Computed values

r²SCAN+rVV10 run on Au2InSbSe4 (P1) finished: E_f = -0.20 eV per atom
r²SCAN+U run on Ni3PaO6 (R3, No. 146) finished: E_f = -2.02 eV per atom
r²SCAN+rVV10 run on NaGaSiSe4 (Cmcm, No. 63) finished: E_f = -0.76 eV per atom
r²SCAN run on CrFe2Ni (I4/mmm, No. 139) finished: E_f = 0.03 eV per atom
r²SCAN+rVV10 run on C14H24Si2 (C2/m, No. 12) finished: E_f = -0.11 eV per atom
r²SCAN run on CaAlGe (Pnma) finished: E_f = -0.50 eV per atom
r²SCAN run on Rb5(HF2)F4·2H2O (Pccn, No. 56) finished: E_f = -2.18 eV per atom
r²SCAN run on Y2IrSn (P21/m, No. 11) finished: E_f = -0.88 eV per atom